Calculations on Cu$_2$NiIn (Cmcm) with SevenNet-l3i5 (machine-learned potential) yield a polycrystalline shear modulus in the Voigt-Reuss-Hill approximation of 31.35 GPa, an aggregate Young's modulus Y (VRH) of 86.85 GPa, a largest normal-mode wavenumber at the simulation cell's Brillouin-zone center of 228.7 1/cm, a mixing enthalpy with respect to P63/mmc Cu$_3$In and P63/mmc Ni$_3$In of -16.39 meV/atom, a Poisson's ratio from the Hill-averaged bulk and shear moduli of 0.385 and a longitudinal wave velocity of the polycrystalline aggregate of 4.300 km s⁻¹.
With PET-OMAD-S (machine-learned potential), we obtain for Au8ZnAl2 (P-1) a polycrystalline shear modulus in the Voigt-Reuss-Hill approximation of 21.80 GPa, an aggregate Young's modulus Y (VRH) of 62.17 GPa, a Poisson's ratio from the Hill-averaged bulk and shear moduli of 0.426, a longitudinal wave velocity of the polycrystalline aggregate of 3.313 km s⁻¹, a S-wave velocity of the polycrystalline material of 1.190 km s⁻¹ and a Debye temperature from elastic wave velocities of 157.7 K.
With PBEsol, we obtain for SrAg$_2$Te$_2$ (I4/mmm) (remark: doubtful: it relaxed to a cell whose proportions differ from the given one's by over 8%) a polycrystalline shear modulus in the Voigt-Reuss-Hill approximation of 15.36 GPa, an aggregate Young's modulus Y (VRH) of 41.79 GPa, a Poisson's ratio from the Hill-averaged bulk and shear moduli of 0.360, a longitudinal wave velocity of the polycrystalline aggregate of 3.170 km s⁻¹, a S-wave velocity of the polycrystalline material of 1.481 km s⁻¹ and a Debye temperature from elastic wave velocities of 166.6 K.
Calculations on MnFe$_6$PtNi$_8$ (I4mm) with SevenNet-0 (machine-learned potential) yield a polycrystalline shear modulus in the Voigt-Reuss-Hill approximation of 48.81 GPa, an aggregate Young's modulus Y (VRH) of 132.5 GPa, an elastic tensor component C$_{11}$ of 177.7 GPa, an elastic tensor component C$_{12}$ of 136.7 GPa, an elastic tensor component C$_{13}$ of 134.3 GPa and an elastic tensor component C$_{33}$ of 238.0 GPa.
Calculations on Ca$_2$NF (Fd$\bar{3}$m) with PBEsol yield a polycrystalline shear modulus in the Voigt-Reuss-Hill approximation of 47.81 GPa, an aggregate Young's modulus Y (VRH) of 118.3 GPa, an elastic tensor component C$_{11}$ of 124.3 GPa, an elastic tensor component C$_{12}$ of 50.35 GPa and an elastic tensor component C$_{44}$ of 56.77 GPa.
Calculations on Ti$_6$CSb$_2$ (Fm$\bar{3}$m) with PET-OMat-S (machine-learned potential) yield a polycrystalline shear modulus in the Voigt-Reuss-Hill approximation of 36.00 GPa, an aggregate Young's modulus Y (VRH) of 98.74 GPa, an elastic tensor component C$_{11}$ of 194.5 GPa, an elastic tensor component C$_{12}$ of 69.14 GPa, an elastic tensor component C$_{13}$ of 122.1 GPa and an elastic tensor component C$_{33}$ of 136.2 GPa.
Calculations on Sc$_3$Zn$_4$Sn$_2$ (P$\bar{6}$2m) with MACE-MPA-0 (machine-learned potential) yield a polycrystalline shear modulus in the Voigt-Reuss-Hill approximation of 39.56 GPa, an aggregate Young's modulus Y (VRH) of 100.9 GPa, an elastic tensor component C$_{11}$ of 110.0 GPa, an elastic tensor component C$_{12}$ of 49.94 GPa, an elastic tensor component C$_{13}$ of 57.49 GPa and an elastic tensor component C$_{33}$ of 128.8 GPa.
Calculations on Cs$_2$AlH$_5$ (P4/mmm) with SevenNet-l3i5 (machine-learned potential) yield a polycrystalline shear modulus in the Voigt-Reuss-Hill approximation of 12.47 GPa, an aggregate Young's modulus Y (VRH) of 30.00 GPa, an elastic tensor component C$_{11}$ of 30.40 GPa, an elastic tensor component C$_{12}$ of 2.89 GPa, an elastic tensor component C$_{13}$ of 9.76 GPa and an elastic tensor component C$_{33}$ of 55.42 GPa.
Calculations on Hg$_2$Zn$_3$Se$_4$Te (Imm2) with Stillinger-Weber (force field) yield a polycrystalline shear modulus in the Voigt-Reuss-Hill approximation of 22.87 GPa, an aggregate Young's modulus Y (VRH) of 60.94 GPa, a Poisson's ratio from the Hill-averaged bulk and shear moduli of 0.332, a longitudinal wave velocity of the polycrystalline aggregate of 3.690 km s⁻¹, a S-wave velocity of the polycrystalline material of 1.849 km s⁻¹ and a Debye temperature from elastic wave velocities of 208.9 K.
Calculations on Ta$_2$NbTe$_4$ (Pm) with PET-OMat-S (machine-learned potential) yield a polycrystalline shear modulus in the Voigt-Reuss-Hill approximation of 32.18 GPa, an aggregate Young's modulus Y (VRH) of 81.78 GPa, a largest normal-mode wavenumber at the simulation cell's Brillouin-zone center of 233.1 1/cm, a mixing enthalpy with respect to P63/m Nb$_3$Te$_4$ and P63/m Ta$_3$Te$_4$ of 0.321 meV/atom, a Poisson's ratio from the Hill-averaged bulk and shear moduli of 0.271 and a longitudinal wave velocity of the polycrystalline aggregate of 3.439 km s⁻¹.
With MEAM (force field), we obtain for Co$_4$Ni$_3$ (P6$_3$/m) a polycrystalline shear modulus in the Voigt-Reuss-Hill approximation of 89.08 GPa, an aggregate Young's modulus Y (VRH) of 233.4 GPa, an elastic tensor component C$_{11}$ of 335.0 GPa, an elastic tensor component C$_{12}$ of 153.8 GPa, an elastic tensor component C$_{13}$ of 132.7 GPa and an elastic tensor component C$_{33}$ of 334.5 GPa.
Calculations on Mg$_2$GaSbN$_4$ (Pmc2$_1$) with PET-OMAD-S+D3(BJ) (machine-learned potential) yield a polycrystalline shear modulus in the Voigt-Reuss-Hill approximation of 63.18 GPa, an aggregate Young's modulus Y (VRH) of 164.2 GPa, a Poisson's ratio from the Hill-averaged bulk and shear moduli of 0.299, a longitudinal wave velocity of the polycrystalline aggregate of 6.746 km s⁻¹, a S-wave velocity of the polycrystalline material of 3.611 km s⁻¹ and a Debye temperature from elastic wave velocities of 514.9 K.
Calculations on FeRhCu2 (I-4m2) with MACE-MPA-0 (machine-learned potential) yield a polycrystalline shear modulus in the Voigt-Reuss-Hill approximation of 60.06 GPa, an aggregate Young's modulus Y (VRH) of 161.3 GPa, an elastic tensor component C$_{11}$ of 215.2 GPa, an elastic tensor component C$_{12}$ of 144.1 GPa, an elastic tensor component C$_{13}$ of 151.3 GPa and an elastic tensor component C$_{33}$ of 213.2 GPa.
With MACE-MPA-0 (machine-learned potential), we obtain for Ca$_3$InO (P6$_3$/mmc) a polycrystalline shear modulus in the Voigt-Reuss-Hill approximation of 12.30 GPa, an aggregate Young's modulus Y (VRH) of 33.14 GPa, an elastic tensor component C$_{11}$ of 69.69 GPa, an elastic tensor component C$_{12}$ of 34.57 GPa, an elastic tensor component C$_{13}$ of 7.74 GPa and an elastic tensor component C$_{33}$ of 86.96 GPa.
Calculations on Fe$_4$Ni$_5$ (I4/mmm) with MACE-MPA-0 (machine-learned potential) yield a polycrystalline shear modulus in the Voigt-Reuss-Hill approximation of 77.75 GPa, an aggregate Young's modulus Y (VRH) of 204.0 GPa, an elastic tensor component C$_{11}$ of 302.1 GPa, an elastic tensor component C$_{12}$ of 85.13 GPa, an elastic tensor component C$_{13}$ of 154.7 GPa and an elastic tensor component C$_{33}$ of 235.4 GPa.
With MACE-MPA-0 (machine-learned potential), we obtain for Zr$_3$Co$_3$Zn$_2$Hg (Amm2) a polycrystalline shear modulus in the Voigt-Reuss-Hill approximation of 45.37 GPa, an aggregate Young's modulus Y (VRH) of 121.6 GPa, a largest normal-mode wavenumber at the simulation cell's Brillouin-zone center of 219.3 1/cm, a mixing enthalpy with respect to P$\bar{6}$2m ZrCoZn and P$\bar{6}$2m ZrCoHg of -12.21 meV/atom, a Poisson's ratio from the Hill-averaged bulk and shear moduli of 0.340 and a longitudinal wave velocity of the polycrystalline aggregate of 4.606 km s⁻¹.